DFT results

- CaZrGeO<sub>5</sub> (P-1): HSE06 calculated band gap 5.69 eV
- Sb<sub>3</sub>AsTe<sub>6</sub> (P2<sub>1</sub>/m): G0W0 with spin-orbit coupling calculated band gap 0.28 eV